First-principles data

When Zn2GeSiAs4 (space group I-4) is calculated with r2SCAN, the average phonon frequency of the Zn atoms is 152 1/cm, the average phonon frequency of the Ge atoms is 193 1/cm, the average phonon frequency of the Si atoms is 339 1/cm and the average phonon frequency of the As atoms is 183 1/cm.
We ran r2SCAN+U+rVV10 on Tl2WCl6 (space group I4/mmm) and found that its d_NN(W–Cl) is 2.37 Å and its d_NN(Tl–Cl) is 3.40 Å.
When KNdPdO3 (space group C2/m) is calculated with r2SCAN, the hole Fröhlich polaron binding energy is 243 meV and the electron Fröhlich polaron binding energy is 109 meV.
As measured, SrTiO3 (Pm-3m) has an electronic permittivity of 6.1 (from refractive index squared) and a refractive index of 2.49 (average index, visible). As measured, SrTiO3 (phase not stated) has a size of the birefringence of 0.001 (single crystal, 99% 18O-substituted, ferroelectric, approximate low-temperature maximum, zero field, rotating analyzer). When tetragonal SrTiO3 (space group I4/mcm) is calculated with r2SCAN (remark: has imaginary modes), the electronic dielectric constant is 5.65, the refractive index n is 2.38, the optical anisotropy Δn is 0.002, the below-bandgap Fresnel reflectance is 0.166, the optical polarizability is 8.64 Å³ per formula unit and the largest ω_LO among the polar modes is 767 1/cm.